Simulation summary

According to DFT (r2SCAN), a (100) slab of CoZrSi$_3$ (Cmmm) (film 3.8 angstroms in thickness) has a net magnetic moment of 0.35 μB/atom.

At the DFT (PBEsol) level, a (001) slab of FeNaGe$_2$O$_6$ pyroxene (film 10.5 angstroms in thickness) (remark: not the ground state) shows a net magnetic moment of 0.48 μB/atom.

At the DFT (PBEsol) level, a (001) slab of Fe$_3$N$_2$ (Pnma) (film 22.0 angstroms in thickness) shows a net magnetic moment of 1.03 μB/atom.

At the DFT (r2SCAN) level, NiAu$_6$Nb (P4/mmm) shows a net magnetic moment of 0.00 μB/atom.

According to DD-RSH-CAM, Rb3CrF6 (Fm-3m) has a net magnetic moment of 0.30 μB/atom.

At the OFR2 level, OsKOCl$_4$ (P-1) shows a net magnetic moment of 0.14 μB/atom.

At the DFT (PBEsol) level, a (10-11) slab of Mn$_2$SrF$_6$ (P-31m) (film 3.5 angstroms in thickness) shows a net magnetic moment of 1.11 μB/atom.

At the PBEsol+SOC level, a (100) slab of CuCeOTe (P4/nmm) (film 4.0 angstroms in thickness) shows a net magnetic moment of 0.24 μB/atom.

At the DFT (r2SCAN) level, the (110) surface of MnRuNiAl (F-43m) (4.1 Å film) shows a net magnetic moment of 1.06 μB/atom.

At the hybrid DFT (HSE06) level, the (001) surface of GdRu2B2 (Fddd) (9.7 Å film) shows a net magnetic moment of 1.40 μB/atom.

According to HSE03, a (11-20) slab of NiCo$_3$ (R-3m) (film 3.7 angstroms in thickness) has a net magnetic moment of 1.75 μB/atom.

At the hybrid DFT (HSE06) level, the (11-20) surface of CoPt2Ni (R-3m) (8.0 Å film) shows a net magnetic moment of 1.01 μB/atom.

At the hybrid DFT (HSE06) level, Ni$_2$DyP$_2$ (I4/mmm) shows a net magnetic moment of 1.00 μB/atom.

According to GAM, a two-dimensional (2D) nanosheet of Pt$_3$VS$_3$Se$_5$ (Cm) (1 ML) has a net magnetic moment of 0.08 μB/atom.

According to DFT (r2SCAN), HNiOCl (R3m) has a net magnetic moment of 0.50 μB/atom.

At the DFT (PBEsol) level, Rh$_5$CoMo$_2$ (Amm2) shows a net magnetic moment of 0.07 μB/atom.

At the DFT (r2SCAN) level, a (10-10) slab of AlCoTi (P-62m) (film 13.9 angstroms in thickness) (remark: doubtful: the cells may differ in a second way, such as a distortion that only some of them made, so their differences needn't come from the stated change) shows a net magnetic moment of 0.24 μB/atom.

According to HSE06+D3, a two-dimensional (2D) nanosheet of VTeI (P2$_1$/m) (1 ML) has a net magnetic moment of 0.67 μB/atom.

At the hybrid DFT (HSE06) level, Ag$_2$Ni$_2$CoRh (P1) shows a net magnetic moment of 0.79 μB/atom.

At the hybrid DFT (HSE06) level, a (111) slab of Ni$_6$Pd$_2$N (around 8 Å in thickness, indices relative to the ordered structure's axes, outermost Ni exchanged for Co) shows a net magnetic moment of 1.07 μB/atom.

At the optPBE-vdW level, TiTaHf$_2$O$_8$ (C222) shows a net magnetic moment of 0.08 μB/atom.

At the hybrid DFT (HSE06) level, a (0001) slab of Cu$_2$Ni$_3$Co (P-3m1) (film 12.2 angstroms in thickness) shows a net magnetic moment of 0.73 μB/atom.

At the DFT (PBEsol) level, the (110) surface of Mn3Fe4 (C2/m) (3.8 Å film) (remark: doubtful) shows a net magnetic moment of 1.00 μB/atom.

According to DFT (r2SCAN), Gd$_2$B$_3$C$_2$ (Cmmm) has a net magnetic moment of 2.05 μB/atom.

At the DFT (PBEsol) level, a (101) slab of PdGd$_2$BaO$_5$ (P4/mbm) (film 6.5 angstroms in thickness) shows a net magnetic moment of 1.56 μB/atom.

At the DFT (PBEsol) level, a (100) slab of PbFCl-type TbOCl (film 5.8 angstroms in thickness) shows a net magnetic moment of 2.00 μB/atom.

According to vdW-DF-C09, the (11-20) surface of PdNi5 (P-6m2) (7.6 Å film) has a net magnetic moment of 0.62 μB/atom.

According to hybrid DFT (HSE06), a (11-20) slab of Cu$_2$NiCo (P-6m2) (film 7.4 angstroms in thickness) (remark: doubtful: the cells may be in different spin or electronic states, so their differences needn't come from the stated change) has a net magnetic moment of 0.72 μB/atom.

According to TM, V$_2$NbS$_6$ (P-31m) has a net magnetic moment of 0.28 μB/atom.

According to rVV10+U, a two-dimensional (2D) nanosheet of PuI$_3$ (Cmcm) (1 ML) has a net magnetic moment of 1.25 μB/atom.

According to hybrid DFT (HSE06), Ni$_2$NbTaSi$_4$ (P4mm) has a net magnetic moment of 0.17 μB/atom.

According to DFT (PBEsol), the (001) surface of Hf2WTiO8 (Immm) (10.1 Å film) has a net magnetic moment of 0.12 μB/atom.